Computed values

At the TASK level, an O vacancy with added NH near the interface of amorphous SiO2 on amorphous InGaZnO4 (2.2 Å into the amorphous InGaZnO4 from interface 1) (remark: one site in one model; a metastable level in HSE06; the glass itself may hold the carrier; includes a wider rearrangement of the stack; the same calculation in HSE06 missed its lab check) shows a trap energy ET − EV for the +2/+1 transition, with respect to the a-InGaZnO4 valence band of 0.25 eV.